First-principles data

Compound, Case, Theory, Remark, "Adsorption energy of the intact molecule, negative when bound [eV]"
a-Al2O3 (7.2 OH/nm²), "diethylzinc adsorbed on a full inhibitor layer of (dimethylamino)trimethylsilane (bound by SiMe3(NMe2) + H* → SiC3H9* + C2H7N; 2.7 per nm²), 1.11 nm² surface unit cell", ωB97M-V//r2SCAN+rVV10, not checked against measurements; one patch of a glass that a learned potential made; the slab has a lower form, -0.81